DFT results

| crystal | symmetry | case | method | result |
|---|---|---|---|---|
| Nb5GaSb2 | No. 140 | Sb 3d core electrons, reference: antimony, in space group 166 | r²SCAN | binding energy EB (EF = 0) 528.16 eV; core-electron binding energy shift (ΔCEBE) -0.04 eV; initial-state CLS -0.30 eV; final-state contribution to the core-level shift 0.25 eV |
| BaMg2Bi2 | No. 164 | absolute temperature 300 K | r²SCAN+rVV10 | κL 7.2 W/(m K); lattice thermal conductivity κl in the absence of isotopic disorder 7.3 W/(m K); lattice thermal conductivity of a polycrystal with 100 nm grains 4.6 W/(m K); lattice thermal diffusivity (D_lat) 6.1 mm²/s; isochoric heat capacity Cv 1.18 MJ/(m³ K); heat-capacity-weighted anharmonic linewidth (% of frequency) 0.70 |